Compound & System & Method & Remark & Result \\
\hline
gallium zinc oxide (amorphous, 1 Ga per 1 Zn) & Zn atom (bonded to 4 O; 4.00 Å from the defect) at an O vacancy (charge 0; the missing O was bonded to 2 Ga and 1 Zn; nearest metals Ga at 1.4 Å, Zn at 1.9 Å, Ga at 2.0 Å, Ga at 3.3 Å and Ga at 3.4 Å) & LAK on r²SCAN geometries & such values missed their lab check; a learned potential made the glass & electric quadrupole interaction constant C_Q(⁶⁷Zn) -14.1 MHz \\
amorphous In-Zn oxide (In:Zn = 1:5) & Zn atom (bonded to 3 O; to 4 O without the defect; 1.76 Å from the defect) at an O vacancy (charge 0; the missing O was bonded to 4 Zn; nearest metals Zn at 1.6 Å, Zn at 1.7 Å, Zn at 1.8 Å, Zn at 2.0 Å and Zn at 3.4 Å) & HSE06 on r²SCAN geometries & such values missed their lab check; a learned potential made the glass & electric quadrupole interaction constant C_Q(⁶⁷Zn) -30.1 MHz \\
gallium zinc oxide (amorphous, 1 Ga per 2 Zn) & Zn atom (bonded to 5 O; 2.77 Å from the defect) at interstitial H (charge +1; as a hydroxyl; nearest metals Zn at 2.3 Å, Zn at 2.5 Å, Ga at 2.6 Å, Zn at 2.8 Å and Zn at 2.9 Å) & HSE06 on r²SCAN geometries & such values missed their lab check; a learned potential made the glass & electric quadrupole interaction constant C_Q(⁶⁷Zn) -25.2 MHz \\
indium zinc oxide (amorphous, 1 In per 3 Zn) & Zn atom (neighbours O at 1.94, 1.98 and 2.00 Å; H at 1.64 Å; nearest metal Zn at 2.74 Å; 1.64 Å from the defect) at an O vacancy holding one H (charge -1; as H on metal; the missing O was bonded to 2 In and 2 Zn; nearest metals Zn at 1.9 Å, In at 1.9 Å, Zn at 2.1 Å, In at 2.4 Å and Zn at 2.7 Å) & LAK on r²SCAN geometries & such values missed their lab check; a learned potential made the glass; it may ionize in a larger cell; metals trap two of the electrons, and in HSE06 such forms are almost never as stable as charge +1 & electric quadrupole interaction constant C_Q(⁶⁷Zn) -11.6 MHz; asymmetry parameter η of the electric field gradient tensor 0.39 \\